Calculated properties

Fe19As10 (P4) by r2SCAN -> highest magnetic moment on any atom 2.96 Bohr magnetons, μ0M 1.49 T, magnitude of the spin polarization at the Fermi level 31 %, E(lowest non-FM order) − E(FM) 5 meV per magnetic atom
V3(PO4)2 (Cmc21) by r2SCAN+U -> highest magnetic moment on any atom 2.24 Bohr magnetons, μ0M 0.00 T, E(lowest non-FM order) − E(FM) -41 meV per magnetic atom
Mn3O3(AsO4) (Cm) by r2SCAN -> highest magnetic moment on any atom 3.43 Bohr magnetons, μ0M 1.07 T, magnitude of the spin polarization at the Fermi level 100 %, E(lowest non-FM order) − E(FM) 4.1 meV per magnetic atom
Sr10Ce2Cu3O6N6 (Immm) by r2SCAN (remark: the magnetic order is undecided) -> highest magnetic moment on any atom 0.30 Bohr magnetons, μ0M 0.02 T, magnitude of the spin polarization at the Fermi level 72 %, E(lowest non-FM order) − E(FM) 0.0 meV per magnetic atom